Computed values

YScAl2O6 (I-42m) by r2SCAN → electron effective mass 1.06 electron masses
LaLi2GaO4 (C2/m), at 10 GPa by PBEsol → electron effective mass 0.48 electron masses
K3Cu3As2 (R-3m), +1.5% biaxial strain in the (0001) plane by LDA (remark: doubtful) → electron effective mass 0.33 electron masses
SnSiO4 (P21) by r2SCAN → electron effective mass 0.54 electron masses
BaSrTi2O6 (Pm), +2.4% biaxial strain in the (001) plane by PBE → electron effective mass 0.66 electron masses
SnSi3O8 (R3m) by PBE+D3(BJ) → electron effective mass 0.76 electron masses
titanium dioxide(B) (C2/m) by optB88-vdW → electron effective mass 1.95 electron masses; vs experiment: TiO2 (anatase, I41/amd): electron mass 1 m_e (smallest effective mass, slightly oxygen-deficient)
Cs4CaPb3Br12 (Im-3m) by PBEsol → electron effective mass 0.27 electron masses
GeSi5N8 (Pm) by GFN1-xTB (tight binding) → electron effective mass 0.88 electron masses
GeP (germanium phosphide), isolated sheet, -0.5% biaxial strain in its plane by PBEsol → electron effective mass 0.26 electron masses
LaYAl2O6 (P4/mmm) by r2SCAN → electron effective mass 0.51 electron masses
GaSc3O6 (R3), -1% biaxial strain in the (0001) plane by r²SCAN+rVV10 → electron effective mass 1.81 electron masses
Mo4SSe7 (Pm), +3% biaxial strain in the (001) plane, other dimensions held by PBE+D3(BJ) → electron effective mass 0.69 electron masses
AuSbSSe (R3m), at 1 GPa by PBEsol (remark: doubtful: the gap is so narrow that the bands may be inverted) → electron effective mass 0.20 electron masses
Ga3ScO6 (R-3), R-3 order with 50% unlike pairs by r2SCAN → electron effective mass 0.32 electron masses
Ge3Hf3N8 (P-6), -3% biaxial strain in the (0001) plane by r2SCAN → electron effective mass 0.32 electron masses
MgZn3O4 (Pm), -0.75% biaxial strain in the (010) plane by PBEsol+D3 → electron effective mass 0.20 electron masses
Sn3Ge3N8 (Pm), +1.5% biaxial strain in the (001) plane by PBEsol → electron effective mass 0.15 electron masses
orthorhombic iron disulfide by WC → electron effective mass 1.46 electron masses
AlGa3AsP3 (R3m) by r2SCAN → electron effective mass 0.36 electron masses
In2AlP2As (P3m1) by LAK → electron effective mass 0.14 electron masses
ZrSi2O6 (C222), -1.2% biaxial strain in the (001) plane by LDA → electron effective mass 0.57 electron masses
ScIn2AlO6 (Cm), +1% uniaxial strain along [100], other dimensions held by PBE → electron effective mass 0.31 electron masses
In2GaAlS6 (P-6m2) by PBE+D3(BJ)-ATM → electron effective mass 0.09 electron masses